DFT results

| Crystal | Symmetry | System | Theory | Result |
|---|---|---|---|---|
| tetragonal HgAu₂GeTe₄ | I-42m | +0.5% uniaxial strain along [100] | OFR2 | density of states within about 0.2 eV of the Fermi level 0.136 states/eV per atom |
| orthorhombic Pb₃Co₂Mn | Cmmm | on the lattice of MnCo2Sn3 | r2SCAN+rVV10 | density of states within about 0.2 eV of the Fermi level 0.581 states/eV per atom; spin polarisation near the Fermi level -23.74 %; largest spin moment on one atom 3.536 μB |
| cubic InNi₂Ti | Fm-3m | - | LDA | density of states within about 0.2 eV of the Fermi level 0.842 states/eV per atom; mean Fermi velocity 2.800 10⁵ m/s |
| trigonal Cu₄SSeTe₂ | P3m1 | +3% biaxial strain in the (10-10) plane, other dimensions held | HSE06 | density of states within about 0.2 eV of the Fermi level 0.560 states/eV per atom; energy relative to the unstrained cell 13.88 meV/atom; mean in-plane stress, positive in tension 2.641 GPa |
| HfNi6Sn | P4/mmm | - | TM | density of states within about 0.2 eV of the Fermi level 0.378 states/eV per atom |
| tetragonal AgIr₃Ru₂ | P4/mmm | - | r²SCAN | density of states within about 0.2 eV of the Fermi level 0.804 states/eV per atom |
| rhombohedral AuSr₂Sb | R-3m | on the lattice of Sr2AuAs | r²SCAN | density of states within about 0.2 eV of the Fermi level 0.261 states/eV per atom; mean Fermi velocity 1.974 10⁵ m/s |
| Ge6SiC | R3m | - | LDA | density of states within about 0.2 eV of the Fermi level 0.062 states/eV per atom |